Calculated properties

Calculations on carbon at the symmetric [-111] tilt boundary Σ7 (321) of bcc tungsten (at interstitial sites, 2.66 atoms nm⁻² of solute) with DFT (r2SCAN) yield a nearest-neighbor C-W distance (shortest) of 2.12 angstrom, a Q_Bader of solute C of -1.53 e and an extra boundary-normal displacement of the grains compared with the clean boundary (positive = expansion) of 0.07 angstrom.